DFT results

Task: estimate the r²SCAN result for wurtzite AlN with 16.7% In on the cation sublattice ((0001)-oriented film at +3% biaxial strain, single Al40In8N48 special quasirandom structure) (remark: the same calculation in r2SCAN+rVV10 missed its lab check).
Answer: basal-plane high-frequency permittivity ε_∞,11, 3 ∥ c 4.69 and electronic contribution-only relative permittivity ε_∞,33, 3 ∥ c 4.82